Formula	Case	Method	Remark	Result
V_O in a-In-Ga-Zn-O (In:Ga:Zn = 10:1:1)	number of atoms: 177, sample index: 6	DD-PBE0 + transition-state theory with r²SCAN prefactors	a learned potential made the glass; not checked against measurements; corrected for the glass's own relaxation	log10 of the defect's diffusivity in cm²/s (charge +2, at 100 °C) -14.8; log10 of the defect's diffusivity in cm²/s (charge +2, at 200 °C) -11.8; log10 of the defect's diffusivity in cm²/s (charge +2, at 300 °C) -9.8; log10 of the defect's diffusivity in cm²/s (charge +2, at 400 °C) -8.5
an O vacancy in amorphous In-Zn oxide (In:Zn = 1:3)	mean over samples	r²SCAN + transition-state theory	a learned potential made the glass; not checked against measurements	log10 of the defect's diffusivity in cm²/s (charge +2, at 100 °C) -17.8; log10 of the defect's diffusivity in cm²/s (charge +2, at 200 °C) -14.3; log10 of the defect's diffusivity in cm²/s (charge +2, at 300 °C) -12.0; log10 of the defect's diffusivity in cm²/s (charge +2, at 400 °C) -10.5
interstitial H in a non-crystalline In-Ga-Zn mixed oxide (In:Ga:Zn = 4:2:3 by moles of metal)	number of atoms: 168, sample index: 1	HISS + transition-state theory with r²SCAN prefactors	a learned potential made the glass; the activation energy is too high, to judge by measurements; the highest saddle's energy is only estimated	log10 of the defect's diffusivity in cm²/s (charge +1, at 100 °C) -22.8; log10 of the defect's diffusivity in cm²/s (charge +1, at 200 °C) -18.0; log10 of the defect's diffusivity in cm²/s (charge +1, at 300 °C) -14.9; log10 of the defect's diffusivity in cm²/s (charge +1, at 400 °C) -12.7
interstitial hydrogen in amorphous indium zinc oxide (In:Zn = 1:1)	averaged over samples	HISS + transition-state theory with r²SCAN prefactors	a learned potential made the glass; the activation energy is too high, to judge by measurements	log10 of the defect's diffusivity in cm²/s (charge +1, at 100 °C) -18.1; log10 of the defect's diffusivity in cm²/s (charge +1, at 200 °C) -14.5; log10 of the defect's diffusivity in cm²/s (charge +1, at 300 °C) -12.2; log10 of the defect's diffusivity in cm²/s (charge +1, at 400 °C) -10.6
oxygen vacancy in amorphous mixed Ga–Zn oxide, metal ratio Ga:Zn = 2:1	averaged over samples	HISS + transition-state theory with r²SCAN prefactors	a learned potential made the glass; not checked against measurements	log10 of the defect's diffusivity in cm²/s (charge +2, at 100 °C) -26.0; log10 of the defect's diffusivity in cm²/s (charge +2, at 200 °C) -20.8; log10 of the defect's diffusivity in cm²/s (charge +2, at 300 °C) -17.4; log10 of the defect's diffusivity in cm²/s (charge +2, at 400 °C) -15.0
interstitial H in a-InGaZnO$_{4}$ cooled at a rate of 270 K ps⁻¹	number of atoms: 168, sample index: 8	r²SCAN + transition-state theory	a learned potential made the glass; the activation energy is too high, to judge by measurements	log10 of the defect's diffusivity in cm²/s (at 100 °C, Fermi level at the conduction band minimum, with trapping at charge -1) -16.2; log10 of the defect's diffusivity in cm²/s (at 200 °C, Fermi level at the conduction band minimum, with trapping at charge -1) -13.3; log10 of the defect's diffusivity in cm²/s (at 300 °C, Fermi level at the conduction band minimum, with trapping at charge -1) -11.4; log10 of the defect's diffusivity in cm²/s (at 400 °C, Fermi level at the conduction band minimum, with trapping at charge -1) -10.0
V_O in a-In-Ga-Zn-O (In:Ga:Zn = 3:1:2)	number of atoms: 168, sample index: 6	DD-PBE0 + transition-state theory with r²SCAN prefactors	a learned potential made the glass; not checked against measurements; corrected for the glass's own relaxation; a lower path may be missing	log10 of the defect's diffusivity in cm²/s (charge +2, at 100 °C) -20.5; log10 of the defect's diffusivity in cm²/s (charge +2, at 200 °C) -16.4; log10 of the defect's diffusivity in cm²/s (charge +2, at 300 °C) -13.8; log10 of the defect's diffusivity in cm²/s (charge +2, at 400 °C) -11.9
interstitial hydrogen in amorphous gallium zinc oxide (Ga:Zn = 5:1)	number of atoms: 174, sample index: 6	HSE06 + transition-state theory with r²SCAN prefactors	a learned potential made the glass; the activation energy is too high, to judge by measurements	log10 of the defect's diffusivity in cm²/s (at 100 °C, Fermi level at the conduction band minimum, with trapping at charge -1) -25.3; log10 of the defect's diffusivity in cm²/s (at 200 °C, Fermi level at the conduction band minimum, with trapping at charge -1) -20.0; log10 of the defect's diffusivity in cm²/s (at 300 °C, Fermi level at the conduction band minimum, with trapping at charge -1) -16.5; log10 of the defect's diffusivity in cm²/s (at 400 °C, Fermi level at the conduction band minimum, with trapping at charge -1) -14.0